Calculated properties

formula, space group, case, method, density of states within about 0.4 eV of the Fermi level [states/eV per atom]
Ga5AlN5P, P3m1, at 4 GPa, r2SCAN+D3(BJ), 0.041
GeO₈W₃, Pmmm, -, PBEsol, 0.399